Calculated properties

compound	system	theory	remark	net GPC (Ru, 300 °C) [atoms/nm²]
thermal ALD of Ru on Ru(0001) from Ru(chd)(CO)3, then NH3	doses: 10 Pa for 2 s then 100 Pa for 10 s, with 5 s purges, chd: 1,3-cyclohexadiene	a mean-field microkinetic model on r2SCAN+rVV10//rev-vdW-DF2 (worse than guessing on published processes)	this model missed its lab check; the model has no sink for the precursor's carbon, so any that stays limits growth; unlimited, CVD-like growth from an endless supply of gas, with solid C favoured; not yet steady	12000